Computed values

formula  space group  system  method  result
tetragonal Ag2CuSbS4  No. 121  Cl-for-S substitution, 1 out of 16  r²SCAN  N(E) within ~0.4 eV of E_F 0.324 states/eV per atom
tetragonal Sr3CaZr4O12  No. 111  -  r²SCAN  ΔE_f -3.62 eV/atom
MgCdSTe  R3m  (11-20) surface, 4.3 Å film  HISS+SOC  ionization potential (IP) 6.66 eV
trigonal InAl5P4Sb2  No. 156  -  MS-B86bl  N(E) within ~0.4 eV of E_F 0.093 states/eV per atom